Relaxed structures from a DFT study of Mn substituting for Ir at the coincidence interface of IrAl(110) with Ta-terminated WC-type TaN(0001)

They can include metastable forms and reference structures, such as a clean host or a free molecule. Learned potentials proposed many of the starting structures, and made any amorphous part.

A periodic cell (Al54Ir53MnN48Ta64), relaxed in r2SCAN with the first 50 atoms held:
220
Lattice="8.9807 4.2335 0 -8.9807 8.4671 0 -0.5475 1.3397 24.128" pbc="T T T"
Ir -3.8 4.729 0.184
Ir -0.781 4.679 0.174
Ir 2.305 4.663 0.249
Al 0.721 6.828 0.224
Al 3.76 6.801 0.234
Al -5.242 6.853 0.241
Al -2.272 6.851 0.223
Ir -0.743 9.007 0.238
Ir 2.211 8.989 0.209
Al -2.178 2.548 0.258
Al 0.869 2.566 0.292
Al 3.873 2.607 0.28
Ir 5.349 4.683 0.311
Ir 8.356 4.711 0.299
Ir -6.637 8.971 0.268
Ir -3.69 8.994 0.253
Al -2.155 11.092 0.263
Al 0.787 11.089 0.253
N 6.431 4.882 20.532
N 3.621 5.139 20.525
N 0.834 5.423 20.512
N -1.95 5.707 20.502
N -4.744 5.977 20.511
N 5.324 7.54 20.527
N 2.542 7.819 20.501
N -0.244 8.087 20.492
N -3.048 8.346 20.498
N -5.87 8.606 20.514
N 1.433 10.465 20.53
N -1.383 10.711 20.544
N 0.279 13.097 20.529
N 1.943 2.751 20.558
N -0.867 3.027 20.556
N -4.211 10.957 20.553
Ta -1.684 7.385 21.946
Ta 0.398 1.987 22.042
Ta 4.907 4.146 22.007
Ta 2.093 4.402 21.99
Ta -0.686 4.708 21.983
Ta -3.432 4.993 21.979
Ta 6.559 6.486 22.028
Ta 3.816 6.78 21.996
Ta 1.089 7.094 21.966
Ta -4.498 7.653 21.966
Ta -7.346 7.911 21.991
Ta 2.78 9.493 21.986
Ta -0.026 9.739 22.005
Ta -2.857 9.975 22.02
Ta -5.717 10.211 22.03
Ta -1.227 12.38 22.002
Al -2.228 4.696 2.307
Al 0.777 4.699 2.311
Al 3.761 8.933 2.327
Ir -0.698 2.582 2.408
Ir 2.309 2.577 2.434
Al 3.791 4.705 2.359
Al 6.797 4.707 2.399
Ir -6.694 6.837 2.423
Ir -3.712 6.831 2.394
Ir -0.727 6.819 2.371
Ir 2.268 6.819 2.372
Ir 5.273 6.82 2.389
Al -8.168 8.943 2.412
Al -5.178 8.946 2.401
Al -2.198 8.945 2.38
Al 0.778 8.94 2.353
Ir -3.678 11.051 2.457
Ir -0.694 11.065 2.452
Al -2.208 2.591 4.5
Al 0.795 2.591 4.512
Al 3.793 2.589 4.533
Ir -3.703 4.707 4.481
Ir -0.709 4.704 4.479
Ir 2.286 4.704 4.493
Ir 5.28 4.707 4.522
Ir 8.276 4.709 4.54
Al -5.2 6.821 4.512
Al -2.203 6.819 4.495
Al 0.787 6.818 4.483
Al 3.78 6.821 4.486
Ir -6.689 8.94 4.539
Ir -3.695 8.934 4.533
Ir -0.704 8.934 4.514
Ir 2.285 8.938 4.493
Al -2.197 11.055 4.542
Al 0.791 11.056 4.532
Ir -0.704 2.586 6.617
Ir 2.285 2.588 6.636
Al -2.196 4.706 6.597
Al 0.796 4.71 6.606
Al 3.78 4.709 6.629
Al 6.769 4.706 6.646
Ir -6.697 6.823 6.632
Ir -3.7 6.823 6.611
Ir -0.697 6.825 6.602
Ir 2.292 6.823 6.594
Ir 5.279 6.82 6.608
Al -5.202 8.937 6.649
Al -2.202 8.937 6.642
Al 0.796 8.938 6.627
Al 3.79 8.938 6.605
Al -8.195 8.936 6.653
Ir -3.703 11.055 6.65
Ir -0.711 11.055 6.652
Ir -3.68 4.701 8.673
Ir -0.69 4.72 8.678
Ir 2.29 4.725 8.716
Ir 5.273 4.719 8.736
Al -2.19 6.821 8.739
Ir -3.718 8.937 8.739
Ir -0.705 8.933 8.723
Ir 2.307 8.932 8.7
Al -2.194 2.601 8.756
Al 0.784 2.598 8.781
Al 3.759 2.591 8.807
Ir 8.259 4.704 8.754
Al -5.201 6.817 8.776
Al 0.851 6.831 8.782
Al 3.767 6.832 8.799
Ir -6.715 8.936 8.752
Al -2.232 11.048 8.827
Al 0.772 11.044 8.82
Ir -3.668 6.785 10.822
Ir -0.654 6.836 10.827
Al 0.911 8.865 10.832
Al 3.84 8.905 10.836
Ir 2.221 2.647 10.922
Ir -0.716 2.676 10.89
Al -2.15 4.745 10.854
Al 6.723 4.744 10.892
Al 0.826 4.798 10.878
Al 3.711 4.802 10.887
Ir -6.706 6.791 10.892
Mn 2.345 6.875 10.92
Ir 5.318 6.881 10.878
Al -5.236 8.925 10.886
Al -2.199 8.896 10.856
Al -8.259 8.955 10.896
Ir -3.803 11.095 10.949
Ir -0.786 11.023 10.954
Ta -0.664 4.699 13.248
Ta -3.506 4.935 13.245
Ta 6.683 6.532 13.233
Ta 3.806 6.776 13.184
Ta 0.979 7.016 13.169
Ta -1.853 7.285 13.219
Ta 0.534 2.064 13.251
Ta 5.042 4.215 13.275
Ta 2.194 4.461 13.264
Ta -4.593 7.585 13.252
Ta -7.325 7.895 13.284
Ta 2.663 9.43 13.251
Ta -0.12 9.733 13.253
Ta -2.873 10.023 13.266
Ta -5.642 10.286 13.268
Ta -1.121 12.415 13.301
N 1.992 2.784 14.728
N -0.824 3.036 14.713
N 3.668 5.165 14.731
N 0.839 5.42 14.716
N -1.987 5.673 14.713
N -4.794 5.934 14.718
N 5.331 7.518 14.696
N 2.505 7.775 14.671
N -0.304 8.056 14.686
N -3.094 8.338 14.722
N 1.396 10.45 14.727
N -1.385 10.735 14.738
N -4.182 11.004 14.738
N 6.49 4.906 14.752
N -5.876 8.614 14.751
N -8.664 8.881 14.761
Ta 3.839 6.825 16.147
Ta 1.027 7.088 16.137
Ta -1.777 7.355 16.148
Ta 0.482 2.071 16.179
Ta 4.973 4.189 16.178
Ta 2.16 4.449 16.164
Ta -0.652 4.708 16.154
Ta -3.463 4.968 16.151
Ta 6.652 6.566 16.166
Ta -4.578 7.621 16.166
Ta -7.378 7.89 16.183
Ta 2.712 9.468 16.155
Ta -0.089 9.736 16.163
Ta -2.89 10.008 16.174
Ta -5.692 10.275 16.18
Ta -1.199 12.391 16.19
N 1.968 2.776 17.636
N -0.841 3.039 17.63
N 6.459 4.894 17.64
N 3.65 5.155 17.628
N 0.842 5.419 17.614
N -1.963 5.683 17.609
N -4.767 5.949 17.612
N 5.332 7.535 17.617
N 2.529 7.8 17.605
N -0.274 8.069 17.604
N -3.079 8.335 17.614
N -5.884 8.6 17.63
N -8.692 8.865 17.641
N 1.41 10.451 17.622
N -1.395 10.716 17.631
N -4.202 10.981 17.636
Ta 0.466 2.064 19.097
Ta 4.956 4.177 19.095
Ta 2.148 4.441 19.083
Ta -0.654 4.708 19.073
Ta -3.454 4.977 19.069
Ta 6.639 6.561 19.088
Ta 3.837 6.827 19.072
Ta 1.039 7.095 19.058
Ta -1.76 7.363 19.055
Ta -4.566 7.627 19.07
Ta -7.378 7.891 19.088
Ta 2.727 9.479 19.07
Ta -0.077 9.745 19.077
Ta -2.887 10.006 19.086
Ta -5.7 10.267 19.094
Ta -1.212 12.384 19.097

A periodic cell (Al54Ir53MnN48Ta64, net moment 2.9 μB), relaxed in r2SCAN with the first 50 atoms held:
220
Lattice="8.9807 4.2335 0 -8.9807 8.4671 0 -0.5475 1.3397 24.128" pbc="T T T"
Ir -3.8 4.729 0.184
Ir -0.781 4.679 0.174
Ir 2.305 4.663 0.249
Al 0.721 6.828 0.224
Al 3.76 6.801 0.234
Al -5.242 6.853 0.241
Al -2.272 6.851 0.223
Ir -0.743 9.007 0.238
Ir 2.211 8.989 0.209
Al -2.178 2.548 0.258
Al 0.869 2.566 0.292
Al 3.873 2.607 0.28
Ir 5.349 4.683 0.311
Ir 8.356 4.711 0.299
Ir -6.637 8.971 0.268
Ir -3.69 8.994 0.253
Al -2.155 11.092 0.263
Al 0.787 11.089 0.253
N 6.431 4.882 20.532
N 3.621 5.139 20.525
N 0.834 5.423 20.512
N -1.95 5.707 20.502
N -4.744 5.977 20.511
N 5.324 7.54 20.527
N 2.542 7.819 20.501
N -0.244 8.087 20.492
N -3.048 8.346 20.498
N -5.87 8.606 20.514
N 1.433 10.465 20.53
N -1.383 10.711 20.544
N 0.279 13.097 20.529
N 1.943 2.751 20.558
N -0.867 3.027 20.556
N -4.211 10.957 20.553
Ta -1.684 7.385 21.946
Ta 0.398 1.987 22.042
Ta 4.907 4.146 22.007
Ta 2.093 4.402 21.99
Ta -0.686 4.708 21.983
Ta -3.432 4.993 21.979
Ta 6.559 6.486 22.028
Ta 3.816 6.78 21.996
Ta 1.089 7.094 21.966
Ta -4.498 7.653 21.966
Ta -7.346 7.911 21.991
Ta 2.78 9.493 21.986
Ta -0.026 9.739 22.005
Ta -2.857 9.975 22.02
Ta -5.717 10.211 22.03
Ta -1.227 12.38 22.002
Al -2.234 4.686 2.302
Al 0.772 4.69 2.307
Al 3.754 8.923 2.324
Ir -0.702 2.572 2.405
Ir 2.304 2.566 2.434
Al 3.786 4.693 2.356
Al 6.794 4.695 2.395
Ir -6.7 6.826 2.424
Ir -3.718 6.821 2.392
Ir -0.733 6.809 2.369
Ir 2.262 6.809 2.369
Ir 5.268 6.81 2.386
Al -8.172 8.931 2.409
Al -5.183 8.935 2.401
Al -2.205 8.934 2.379
Al 0.771 8.93 2.351
Ir -3.683 11.039 2.456
Ir -0.7 11.051 2.451
Al -2.213 2.572 4.486
Al 0.786 2.571 4.506
Al 3.783 2.569 4.528
Ir -3.714 4.689 4.477
Ir -0.719 4.688 4.474
Ir 2.274 4.686 4.489
Ir 5.272 4.687 4.516
Ir 8.268 4.687 4.533
Al -5.211 6.803 4.51
Al -2.218 6.801 4.489
Al 0.774 6.801 4.475
Al 3.768 6.803 4.475
Ir -6.7 8.919 4.541
Ir -3.706 8.915 4.534
Ir -0.717 8.915 4.516
Ir 2.272 8.92 4.492
Al -2.207 11.034 4.538
Al 0.78 11.036 4.53
Ir -0.719 2.558 6.606
Ir 2.271 2.562 6.631
Al -2.208 4.679 6.587
Al 0.775 4.681 6.595
Al 3.768 4.682 6.611
Al 6.758 4.677 6.634
Ir -6.716 6.794 6.638
Ir -3.718 6.797 6.611
Ir -0.72 6.8 6.597
Ir 2.274 6.8 6.586
Ir 5.271 6.795 6.589
Al -8.211 8.909 6.649
Al -5.218 8.91 6.649
Al -2.215 8.912 6.649
Al 0.771 8.914 6.63
Al 3.773 8.915 6.593
Ir -3.717 11.029 6.647
Ir -0.725 11.024 6.656
Al -2.21 2.567 8.737
Ir -3.701 4.665 8.664
Ir -0.71 4.697 8.689
Ir 2.275 4.691 8.691
Ir 5.253 4.687 8.724
Ir 8.235 4.676 8.745
Al -2.222 6.785 8.736
Al 0.792 6.785 8.738
Al 3.785 6.798 8.722
Ir -3.739 8.908 8.739
Ir 2.287 8.899 8.693
Al 0.76 2.565 8.764
Al 3.741 2.556 8.794
Al -5.225 6.788 8.779
Ir -6.738 8.905 8.756
Ir -0.722 8.865 8.775
Al -2.246 11.011 8.817
Al 0.744 11.011 8.823
Al -2.172 4.695 10.833
Ir -3.683 6.757 10.813
Ir 2.337 6.823 10.849
Al 0.862 8.882 10.845
Al 3.855 8.913 10.825
Ir -0.749 2.616 10.879
Ir 2.197 2.614 10.907
Al 0.785 4.709 10.854
Al 3.728 4.707 10.877
Al 6.695 4.703 10.895
Ir -6.742 6.749 10.901
Mn -0.681 6.798 10.895
Ir 5.292 6.84 10.869
Al -8.291 8.921 10.897
Al -5.268 8.891 10.886
Al -2.258 8.879 10.88
Ir -3.82 11.053 10.933
Ir -0.83 11.016 10.957
Ta 0.539 2.072 13.245
Ta -0.669 4.712 13.235
Ta -3.492 4.952 13.231
Ta 6.685 6.538 13.231
Ta 3.831 6.778 13.219
Ta 0.976 7.043 13.214
Ta -1.841 7.33 13.236
Ta 5.046 4.226 13.28
Ta 2.191 4.481 13.254
Ta -4.573 7.612 13.256
Ta -7.31 7.91 13.286
Ta 2.677 9.441 13.255
Ta -0.105 9.74 13.256
Ta -2.86 10.038 13.276
Ta -5.635 10.301 13.26
Ta -1.113 12.425 13.303
N 1.999 2.799 14.719
N -0.82 3.043 14.705
N 3.671 5.172 14.733
N 0.839 5.43 14.718
N -1.98 5.681 14.713
N -4.785 5.946 14.712
N 5.335 7.527 14.695
N 2.515 7.791 14.694
N -0.293 8.067 14.697
N -3.087 8.355 14.733
N 1.41 10.463 14.726
N -1.377 10.747 14.741
N -4.175 11.016 14.737
N 6.498 4.915 14.753
N -5.867 8.627 14.751
N -8.656 8.891 14.759
Ta -3.458 4.976 16.149
Ta 0.487 2.08 16.175
Ta 4.978 4.196 16.181
Ta 2.164 4.457 16.163
Ta -0.649 4.715 16.153
Ta 6.657 6.572 16.167
Ta 3.844 6.833 16.157
Ta 1.032 7.096 16.15
Ta -1.772 7.362 16.156
Ta -4.573 7.63 16.168
Ta -7.372 7.899 16.183
Ta 2.719 9.476 16.159
Ta -0.082 9.747 16.167
Ta -2.884 10.018 16.179
Ta -5.687 10.285 16.179
Ta -1.193 12.4 16.191
N 1.972 2.783 17.634
N -0.838 3.044 17.628
N 6.463 4.899 17.64
N 3.652 5.16 17.628
N 0.845 5.423 17.615
N -1.96 5.688 17.609
N -4.762 5.955 17.612
N 5.336 7.541 17.618
N 2.533 7.807 17.61
N -0.27 8.075 17.608
N -3.075 8.341 17.616
N -5.88 8.607 17.629
N -8.687 8.872 17.641
N 1.415 10.457 17.622
N -1.39 10.723 17.633
N -4.199 10.987 17.637
Ta 0.467 2.067 19.097
Ta 4.957 4.18 19.096
Ta 2.15 4.443 19.083
Ta -0.652 4.71 19.073
Ta -3.452 4.979 19.069
Ta 6.641 6.564 19.089
Ta 3.839 6.829 19.075
Ta 1.041 7.098 19.061
Ta -1.758 7.365 19.058
Ta -4.564 7.63 19.071
Ta -7.376 7.894 19.089
Ta 2.729 9.482 19.072
Ta -0.074 9.748 19.079
Ta -2.885 10.01 19.088
Ta -5.699 10.271 19.094
Ta -1.21 12.387 19.098

A periodic cell (Al54Ir53MnN48Ta64), relaxed in r2SCAN with the first 50 atoms held:
220
Lattice="8.9807 4.2335 0 -8.9807 8.4671 0 -0.5475 1.3397 24.128" pbc="T T T"
Ir -3.8 4.729 0.184
Ir -0.781 4.679 0.174
Ir 2.305 4.663 0.249
Al 0.721 6.828 0.224
Al 3.76 6.801 0.234
Al -5.242 6.853 0.241
Al -2.272 6.851 0.223
Ir -0.743 9.007 0.238
Ir 2.211 8.989 0.209
Al -2.178 2.548 0.258
Al 0.869 2.566 0.292
Al 3.873 2.607 0.28
Ir 5.349 4.683 0.311
Ir 8.356 4.711 0.299
Ir -6.637 8.971 0.268
Ir -3.69 8.994 0.253
Al -2.155 11.092 0.263
Al 0.787 11.089 0.253
N 6.431 4.882 20.532
N 3.621 5.139 20.525
N 0.834 5.423 20.512
N -1.95 5.707 20.502
N -4.744 5.977 20.511
N 5.324 7.54 20.527
N 2.542 7.819 20.501
N -0.244 8.087 20.492
N -3.048 8.346 20.498
N -5.87 8.606 20.514
N 1.433 10.465 20.53
N -1.383 10.711 20.544
N 0.279 13.097 20.529
N 1.943 2.751 20.558
N -0.867 3.027 20.556
N -4.211 10.957 20.553
Ta -1.684 7.385 21.946
Ta 0.398 1.987 22.042
Ta 4.907 4.146 22.007
Ta 2.093 4.402 21.99
Ta -0.686 4.708 21.983
Ta -3.432 4.993 21.979
Ta 6.559 6.486 22.028
Ta 3.816 6.78 21.996
Ta 1.089 7.094 21.966
Ta -4.498 7.653 21.966
Ta -7.346 7.911 21.991
Ta 2.78 9.493 21.986
Ta -0.026 9.739 22.005
Ta -2.857 9.975 22.02
Ta -5.717 10.211 22.03
Ta -1.227 12.38 22.002
Al -2.231 4.685 2.306
Al 0.774 4.689 2.311
Al 3.758 8.923 2.327
Ir -0.7 2.572 2.408
Ir 2.305 2.566 2.436
Al 3.788 4.694 2.359
Al 6.796 4.697 2.399
Ir -6.697 6.826 2.424
Ir -3.716 6.82 2.392
Ir -0.729 6.809 2.37
Ir 2.266 6.809 2.372
Ir 5.271 6.81 2.389
Al -8.172 8.932 2.413
Al -5.183 8.935 2.401
Al -2.202 8.935 2.379
Al 0.775 8.93 2.353
Ir -3.681 11.041 2.456
Ir -0.697 11.054 2.452
Al -2.21 2.572 4.499
Al 0.784 2.572 4.518
Al 3.787 2.57 4.531
Ir -3.71 4.688 4.481
Ir -0.716 4.687 4.478
Ir 2.279 4.686 4.494
Ir 5.276 4.689 4.52
Ir 8.27 4.689 4.541
Al -5.206 6.803 4.514
Al -2.215 6.8 4.49
Al 0.783 6.8 4.482
Al 3.775 6.803 4.485
Ir -6.697 8.92 4.543
Ir -3.703 8.915 4.53
Ir -0.71 8.915 4.513
Ir 2.28 8.921 4.495
Al -2.202 11.036 4.54
Al 0.786 11.037 4.534
Ir -0.72 2.561 6.625
Ir 2.276 2.562 6.633
Al -2.209 4.678 6.599
Al 0.781 4.682 6.602
Al 3.775 4.683 6.622
Al 6.763 4.681 6.647
Ir -6.706 6.795 6.64
Ir -3.709 6.796 6.613
Ir -0.714 6.8 6.593
Ir 2.287 6.799 6.596
Ir 5.275 6.796 6.603
Al -2.215 8.913 6.636
Al 0.787 8.913 6.625
Al 3.784 8.912 6.61
Ir -3.712 11.028 6.645
Al -8.206 8.912 6.657
Al -5.21 8.91 6.65
Ir -0.718 11.028 6.652
Ir -3.691 4.665 8.691
Ir -0.709 4.681 8.678
Ir 2.277 4.691 8.695
Ir 5.259 4.685 8.735
Al -2.205 6.787 8.742
Al 0.796 6.792 8.723
Ir -3.724 8.902 8.738
Ir -0.721 8.903 8.721
Ir 2.291 8.896 8.701
Al -2.244 2.563 8.815
Al 0.773 2.566 8.777
Al 3.753 2.558 8.798
Ir 8.248 4.676 8.754
Al -5.21 6.781 8.786
Al 3.826 6.798 8.79
Ir -6.721 8.903 8.757
Al -2.242 11.02 8.819
Al 0.762 11.017 8.828
Ir -3.669 6.764 10.833
Ir -0.67 6.779 10.82
Al 3.903 8.844 10.849
Al 0.831 8.868 10.826
Ir -0.725 2.624 10.889
Ir 2.226 2.627 10.911
Al -2.201 4.649 10.867
Al 0.781 4.712 10.865
Al 3.753 4.743 10.875
Al 6.672 4.748 10.889
Ir -6.707 6.727 10.91
Ir 2.31 6.816 10.851
Mn 5.28 6.809 10.939
Al -8.265 8.925 10.892
Al -5.249 8.892 10.886
Al -2.212 8.869 10.867
Ir -3.804 11.044 10.935
Ir -0.813 11.015 10.955
Ta 0.537 2.068 13.246
Ta -0.664 4.71 13.247
Ta 6.667 6.559 13.195
Ta 3.832 6.789 13.182
Ta 0.96 7.022 13.205
Ta -1.842 7.295 13.226
Ta 5.046 4.237 13.262
Ta 2.188 4.472 13.257
Ta -3.504 4.951 13.26
Ta -4.577 7.601 13.26
Ta -7.311 7.911 13.289
Ta 2.667 9.453 13.25
Ta -0.108 9.754 13.259
Ta -2.858 10.039 13.269
Ta -5.631 10.297 13.261
Ta -1.112 12.432 13.291
N 1.998 2.798 14.722
N -0.821 3.044 14.703
N 6.494 4.92 14.74
N 3.671 5.177 14.723
N 0.838 5.428 14.719
N -1.984 5.682 14.721
N -4.792 5.947 14.725
N 5.33 7.526 14.688
N 2.507 7.793 14.682
N -0.299 8.068 14.695
N -3.085 8.349 14.727
N 1.407 10.465 14.732
N -1.378 10.75 14.74
N -4.177 11.01 14.734
N -5.867 8.626 14.752
N -8.658 8.892 14.758
Ta 3.841 6.833 16.146
Ta 1.031 7.097 16.145
Ta 0.485 2.081 16.174
Ta 4.976 4.197 16.171
Ta 2.164 4.457 16.162
Ta -0.65 4.714 16.155
Ta -3.461 4.976 16.156
Ta 6.655 6.573 16.158
Ta -1.774 7.362 16.154
Ta -4.574 7.63 16.169
Ta -7.374 7.9 16.184
Ta 2.715 9.475 16.159
Ta -0.085 9.747 16.167
Ta -2.885 10.017 16.174
Ta -5.688 10.284 16.178
Ta -1.197 12.402 16.185
N 1.971 2.783 17.634
N -0.839 3.044 17.627
N 6.461 4.899 17.636
N 3.652 5.16 17.625
N 0.845 5.424 17.615
N -1.96 5.688 17.611
N -4.765 5.955 17.615
N 5.334 7.539 17.616
N 2.531 7.806 17.608
N -0.271 8.075 17.607
N -3.076 8.342 17.616
N -5.881 8.607 17.63
N -8.69 8.872 17.64
N 1.412 10.457 17.623
N -1.392 10.724 17.631
N -4.2 10.988 17.634
Ta 0.467 2.067 19.096
Ta 4.957 4.18 19.092
Ta 2.15 4.443 19.082
Ta -0.652 4.71 19.073
Ta -3.453 4.979 19.07
Ta 6.64 6.564 19.086
Ta 3.839 6.829 19.071
Ta 1.041 7.098 19.06
Ta -1.759 7.365 19.058
Ta -4.565 7.631 19.072
Ta -7.378 7.894 19.088
Ta 2.728 9.482 19.072
Ta -0.076 9.749 19.078
Ta -2.885 10.01 19.086
Ta -5.699 10.271 19.093
Ta -1.212 12.388 19.096

A periodic cell (Al54Ir53MnN48Ta64, net moment 2.5 μB), relaxed in r2SCAN with the first 50 atoms held:
220
Lattice="8.9807 4.2335 0 -8.9807 8.4671 0 -0.5475 1.3397 24.128" pbc="T T T"
Ir -3.8 4.729 0.184
Ir -0.781 4.679 0.174
Ir 2.305 4.663 0.249
Al 0.721 6.828 0.224
Al 3.76 6.801 0.234
Al -5.242 6.853 0.241
Al -2.272 6.851 0.223
Ir -0.743 9.007 0.238
Ir 2.211 8.989 0.209
Al -2.178 2.548 0.258
Al 0.869 2.566 0.292
Al 3.873 2.607 0.28
Ir 5.349 4.683 0.311
Ir 8.356 4.711 0.299
Ir -6.637 8.971 0.268
Ir -3.69 8.994 0.253
Al -2.155 11.092 0.263
Al 0.787 11.089 0.253
N 6.431 4.882 20.532
N 3.621 5.139 20.525
N 0.834 5.423 20.512
N -1.95 5.707 20.502
N -4.744 5.977 20.511
N 5.324 7.54 20.527
N 2.542 7.819 20.501
N -0.244 8.087 20.492
N -3.048 8.346 20.498
N -5.87 8.606 20.514
N 1.433 10.465 20.53
N -1.383 10.711 20.544
N 0.279 13.097 20.529
N 1.943 2.751 20.558
N -0.867 3.027 20.556
N -4.211 10.957 20.553
Ta -1.684 7.385 21.946
Ta 0.398 1.987 22.042
Ta 4.907 4.146 22.007
Ta 2.093 4.402 21.99
Ta -0.686 4.708 21.983
Ta -3.432 4.993 21.979
Ta 6.559 6.486 22.028
Ta 3.816 6.78 21.996
Ta 1.089 7.094 21.966
Ta -4.498 7.653 21.966
Ta -7.346 7.911 21.991
Ta 2.78 9.493 21.986
Ta -0.026 9.739 22.005
Ta -2.857 9.975 22.02
Ta -5.717 10.211 22.03
Ta -1.227 12.38 22.002
Al -2.226 4.696 2.302
Al 0.78 4.699 2.306
Al 0.781 8.943 2.35
Al 3.763 8.935 2.324
Ir -0.693 2.582 2.405
Ir 2.313 2.576 2.435
Al 3.794 4.704 2.355
Al 6.803 4.707 2.396
Ir -6.69 6.838 2.424
Ir -3.709 6.832 2.392
Ir -0.724 6.82 2.368
Ir 2.271 6.821 2.368
Ir 5.277 6.821 2.386
Al -8.164 8.942 2.411
Al -5.176 8.946 2.4
Al -2.196 8.947 2.377
Ir -3.674 11.052 2.457
Ir -0.691 11.066 2.451
Al -2.197 2.591 4.489
Al 0.802 2.59 4.508
Al 3.799 2.59 4.529
Ir -3.697 4.707 4.477
Ir -0.702 4.705 4.473
Ir 2.292 4.706 4.488
Ir 5.288 4.709 4.518
Ir 8.285 4.709 4.539
Al -5.193 6.823 4.51
Al -2.201 6.821 4.483
Al 0.792 6.821 4.47
Al 3.787 6.823 4.474
Ir -6.682 8.939 4.545
Ir -3.69 8.936 4.532
Ir -0.698 8.936 4.511
Ir 2.291 8.941 4.492
Al -2.191 11.057 4.537
Al 0.798 11.058 4.531
Ir -0.694 2.586 6.614
Ir 2.294 2.586 6.636
Al -2.186 4.707 6.585
Al 0.801 4.708 6.592
Al 3.79 4.708 6.614
Al 6.782 4.706 6.64
Ir -6.686 6.823 6.638
Ir -3.687 6.825 6.606
Ir -0.691 6.827 6.586
Ir 2.301 6.83 6.585
Ir 5.293 6.821 6.593
Al -2.193 8.943 6.631
Al 0.808 8.943 6.621
Al 3.798 8.942 6.601
Ir -3.696 11.06 6.647
Ir -0.702 11.057 6.65
Al -8.18 8.938 6.662
Al -5.194 8.94 6.657
Al -2.188 2.601 8.745
Ir -3.663 4.7 8.665
Ir -0.68 4.718 8.671
Ir 2.298 4.725 8.692
Ir 5.278 4.721 8.732
Al -2.166 6.824 8.729
Al 0.831 6.834 8.712
Al 3.807 6.838 8.723
Ir -3.686 8.945 8.733
Ir -0.69 8.935 8.718
Ir 2.315 8.964 8.726
Al 0.793 2.59 8.773
Al 3.767 2.585 8.797
Ir 8.265 4.711 8.755
Al -5.165 6.819 8.763
Ir -6.694 8.903 8.798
Al -2.218 11.055 8.824
Al 0.774 11.053 8.808
Ir -3.628 6.799 10.8
Ir -0.603 6.829 10.82
Al 0.865 8.913 10.845
Al 3.889 8.95 10.844
Ir -0.73 2.662 10.885
Ir 2.222 2.656 10.913
Al 0.801 4.743 10.871
Al 3.747 4.745 10.878
Al 6.72 4.746 10.895
Al -2.141 4.751 10.856
Ir 2.358 6.851 10.856
Ir 5.302 6.882 10.872
Al -5.159 8.947 10.884
Al -2.157 8.906 10.868
Al -8.247 8.966 10.912
Ir -3.792 11.095 10.937
Ir -0.758 11.06 10.939
Mn -6.644 6.789 10.977
Ta -3.513 4.944 13.24
Ta 6.679 6.536 13.236
Ta 3.823 6.762 13.222
Ta 0.956 7.005 13.209
Ta -1.852 7.282 13.215
Ta -4.599 7.576 13.247
Ta 2.629 9.417 13.237
Ta 0.524 2.072 13.252
Ta 5.039 4.212 13.284
Ta 2.194 4.466 13.264
Ta -0.67 4.703 13.25
Ta -7.355 7.89 13.288
Ta -0.113 9.74 13.263
Ta -2.876 10.019 13.265
Ta -5.649 10.283 13.258
Ta -1.135 12.412 13.301
N 1.989 2.789 14.723
N -0.829 3.036 14.716
N 3.666 5.161 14.742
N 0.835 5.417 14.725
N -1.992 5.67 14.715
N -4.8 5.935 14.713
N 5.326 7.516 14.697
N 2.503 7.771 14.691
N -0.305 8.051 14.692
N -3.095 8.335 14.714
N -5.881 8.612 14.74
N 1.393 10.447 14.733
N -1.391 10.734 14.742
N -4.189 11.003 14.736
N 6.485 4.907 14.755
N -8.677 8.883 14.763
Ta 1.025 7.087 16.149
Ta -1.782 7.352 16.149
Ta 0.478 2.071 16.179
Ta 4.97 4.186 16.184
Ta 2.157 4.447 16.169
Ta -0.657 4.706 16.158
Ta -3.468 4.968 16.152
Ta 6.648 6.564 16.171
Ta 3.836 6.824 16.158
Ta -4.582 7.62 16.163
Ta -7.381 7.89 16.182
Ta 2.71 9.466 16.157
Ta -0.093 9.735 16.167
Ta -2.893 10.006 16.173
Ta -5.696 10.274 16.176
Ta -1.204 12.39 16.192
N 1.967 2.775 17.636
N -0.843 3.038 17.631
N 6.457 4.893 17.642
N 3.647 5.153 17.631
N 0.839 5.417 17.618
N -1.966 5.682 17.609
N -4.769 5.949 17.611
N 5.33 7.535 17.621
N 2.527 7.8 17.61
N -0.277 8.068 17.607
N -3.081 8.334 17.613
N -5.887 8.6 17.627
N -8.694 8.865 17.641
N 1.408 10.45 17.622
N -1.398 10.715 17.632
N -4.205 10.979 17.636
Ta 0.465 2.063 19.098
Ta 4.955 4.176 19.096
Ta 2.147 4.439 19.085
Ta -0.655 4.707 19.075
Ta -3.456 4.976 19.07
Ta 6.638 6.56 19.09
Ta 3.836 6.826 19.075
Ta 1.038 7.095 19.061
Ta -1.762 7.362 19.056
Ta -4.568 7.627 19.069
Ta -7.38 7.891 19.088
Ta 2.725 9.479 19.071
Ta -0.078 9.745 19.078
Ta -2.888 10.005 19.087
Ta -5.702 10.266 19.093
Ta -1.214 12.384 19.098
